{"formula": "Cs2AgCuBr6", "sg": "I4/mmm", "case": "(100) surface, 14.8 Å film", "xc": "DFT (PBEsol)", "EA [eV]": 5.7}
{"formula": "monoclinic Sr2IrAuIn4", "sg": "Pm, no. 6", "xc": "HISS", "electronic density of states near the Fermi level (within about 0.4 eV) [states/eV per atom]": 0.375}
{"formula": "tetragonal Ti2Mo", "sg": "I4/mmm, no. 139", "case": "(0 0 1) slab, 4.7 Å thick film", "xc": "HSE06 hybrid DFT", "calculated band-gap energy [eV]": 0.0}
{"formula": "tetragonal Au", "sg": "I4/mmm, no. 139", "xc": "DFT (PBEsol)", "electronic density of states near the Fermi level (within about 0.4 eV) [states/eV per atom]": 0.279}
{"formula": "Nb2CSSe", "sg": "P3m1", "case": "sheet, 3 layers", "xc": "DFT-LDA", "remark": "doubtful", "E_vac − EF [eV]": 5.3}
{"formula": "tetragonal In2GaP2Sb", "sg": "I-4m2, no. 119", "case": "(1 0 0) slab, 10.5 Å thick film", "xc": "HISS", "calculated minimum direct band gap [eV]": 1.349}
{"formula": "orthorhombic MoPtNi2", "sg": "Pnma, no. 62", "xc": "BEEF-vdW", "electronic density of states near the Fermi level (within about 0.4 eV) [states/eV per atom]": 0.812}
{"formula": "rhombohedral InAl6P4As3", "sg": "R3m, no. 160", "case": "neutral vacant P site (VP) (site 1 of 4), calculated in a cell of 42 atoms", "xc": "DFT (PBEsol)", "remark": "doubtful: it relaxed to a cell whose proportions differ from the given one's by over 8%", "M_tot per cell [μ_B]": 0.750, "highest spin moment of any atom [μ_B]": 0.068}
{"formula": "tetragonal CdCuSi2P4", "sg": "I-4, no. 82", "xc": "WC", "remark": "doubtful: it includes the strain energy of another functional's geometry", "heat of formation [eV per atom]": -0.1}
{"formula": "rhombohedral Ti3N", "sg": "R-3c, no. 167", "case": "(10-10) slab, 4.4 Å thick film", "xc": "DFT-LDA", "E_vac − EF [eV]": 3.3}
{"formula": "CaMg5InGa", "sg": "C2/c", "xc": "DFT-LDA", "calculated band-gap energy [eV]": 0.0}
{"formula": "monoclinic Sc6Te3SeS2", "sg": "C2/m, no. 12", "xc": "DFT (PBEsol)", "K0 [GPa]": 84}
{"formula": "wurtzite ZnSe", "sg": "P63mc", "case": "Fe substituting for Zn, 25% Fe", "xc": "HSE06 hybrid DFT", "M_tot per cell [μ_B]": 3.998, "highest spin moment of any atom [μ_B]": 3.561}
{"formula": "tetragonal Li2CuTaTe4", "sg": "P-42m, no. 111", "xc": "PET-OMat-S (machine-learned potential)", "polycrystalline shear modulus in the Voigt-Reuss-Hill approximation [GPa]": 6.27, "VRH-averaged elastic modulus E [GPa]": 15.74, "elastic stiffness constant C11 [GPa]": 22.86, "elastic stiffness constant C12 [GPa]": 0.89, "elastic stiffness constant C13 [GPa]": 4.07, "elastic stiffness constant C33 [GPa]": 35.72}
{"formula": "monoclinic AuAlS2", "sg": "C2/m, no. 12", "xc": "DFT-LDA", "V/N [Å³/atom]": 19}
{"formula": "hexagonal Sc2SnN", "sg": "P6_3/mmc, no. 194", "case": "(11-20) slab, 8.2 Å thick film", "xc": "optB88-vdW", "remark": "doubtful: it includes the strain energy of another functional's geometry", "surface energy [J/m^2]": 1.6}
{"formula": "tetragonal Ti3WAl2", "sg": "P4/mmm, no. 123", "case": "Cr replacing W (CrW), 1 in every 4 substituted", "xc": "optB88-vdW", "electronic density of states near the Fermi level (within about 0.4 eV) [states/eV per atom]": 0.755}
{"formula": "Pb3CdSSe3", "sg": "Imm2", "xc": "rVV10", "remark": "without LO-TO splitting", "highest optical phonon frequency at Γ [cm⁻¹]": 202}
{"formula": "NiSe2", "sg": "P-3m1", "case": "sheet, 3 layers", "xc": "r2SCAN meta-GGA", "electronic density of states near the Fermi level (within about 0.2 eV) [states/eV per atom]": 0.479}
{"formula": "tetragonal CsZn4P2As", "sg": "P4/mmm, no. 123", "case": "neutral vacant As site (VAs), calculated in a cell of 32 atoms", "xc": "HSE06 hybrid DFT", "remark": "doubtful: a hybrid seldom loses a moment, so this one has probably kept a false state from its start", "calculated maximum gap around the Fermi energy [eV]": 0.493, "calculated HOMO-LUMO gap [eV]": 0.000, "M_tot per cell [μ_B]": 0.000, "highest spin moment of any atom [μ_B]": 0.000}
{"formula": "yuanjiangite (AuSn)", "case": "Y replacing Au (YAu), 1 in every 16 substituted", "xc": "DFT (PBEsol)", "remark": "doubtful", "substitutional energy [eV]": 0.0}
{"formula": "tetragonal Ti2Nb5Mo", "sg": "I4/mmm, no. 139", "xc": "DFT (PBEsol)", "electronic density of states near the Fermi level (within about 0.4 eV) [states/eV per atom]": 1.443}
{"formula": "rhombohedral AgAlSe2", "sg": "R-3m, no. 166", "case": "neutral Se antisite on the Al site (SeAl), calculated in a cell of 28 atoms", "xc": "DFT (PBEsol)", "calculated maximum gap around the Fermi energy [eV]": 0.518, "calculated HOMO-LUMO gap [eV]": 0.000, "expt.": "undoped AgAlSe2 (chalcopyrite, I-42d): band gap = 2.55 eV"}
{"formula": "monoclinic MgCd5S2Se4", "sg": "Cm, no. 8", "xc": "HSE06 hybrid DFT", "heat of formation [eV per atom]": -0.9}